{"formula": "Ge4SiSe6", "sg": "Cc", "xc": "r2SCAN+rVV10", "bulk modulus B [GPa]": 19}